Simulation summary

reduced-density amorphous InGaZnO$_{4}$ (ρ = 5.53 g cm⁻³), O atom (bonded to 3 In and 1 Zn; 3.12 Å from the defect) at interstitial H (charge -1; as a hydroxyl; nearest metals In at 2.5 Å, Ga at 2.6 Å, In at 2.8 Å, In at 2.8 Å and Zn at 2.9 Å) by r²SCAN (remark: such values missed their lab check; a learned potential made the glass; it may ionize in a larger cell; metals trap two of the electrons, and in HSE06 such forms are almost never as stable as charge +1) -> nuclear quadrupole coupling constant C_Q of ¹⁷O 2.64 MHz, quadrupole asymmetry parameter η 0.27
aqueous conversion of [Ru(C2H7NO)2(H2O)2]³⁺ (octahedral, doublet, ligand bound by 2 alcohol OH and 2 amine N, protonated at coordinated alcohol O ×2) to [Ru(C2H7NO)2(H2O)4]³⁺ (octahedral, doublet, ligand bound by 2 amine N, protonated at alcohol O ×2), balanced by liquid water; ligand, in any protonation state: ethanolamine by PBE0-D3(BJ)/SMD//B3LYP-D4 with no outer waters (remark: not checked against measurements) -> standard free energy change ΔG° at 25 °C 39.6 kJ/mol
titanium disilicide [#63], self-supporting film (orientation (110), thickness 0.46 nm), 8 atomic layers, symmetric Si termination, as-cut d$_{12}$ = 0.40 Å to the subsurface Si layer by r²SCAN (remark: this method missed its lab check on elements' work functions) -> work function 4.95 eV
aluminum-doped wurtzite Zn$_{0.67}$Mg$_{0.33}$O (8.33% of the cation sites) with 4.17% compensating cation vacancies, zero stress, one Zn$_{26}$Mg$_{16}$Al$_{4}$O$_{48}$ special quasirandom structure (SQS) by r²SCAN+rVV10 -> mean in-plane Born effective charge of O (plane normal to c) -1.93 e, mean BEC of O along c -1.99 e